DFT results

According to PET-MAD-S 1.6 (machine-learned potential), NaCl-type tin monophosphide (remark: without LO-TO splitting) has a highest zone-center phonon of 70 cm⁻¹.